a-InGaZnO4 (cooling rate 3 K/ps), Ga atom (bonded to 4 O; 2.71 Å from the defect) at interstitial H (charge -1; as H on metal; nearest metals Zn at 1.6 Å, Zn at 1.7 Å, Ga at 2.7 Å, In at 2.9 Å and In at 3.3 Å) | r²SCAN (remark: such values missed their lab check; a learned potential made the glass; usually not the lowest form at this charge) | quadrupole coupling C_Q of ⁷¹Ga: 19.5 MHz | field-gradient asymmetry η: 0.38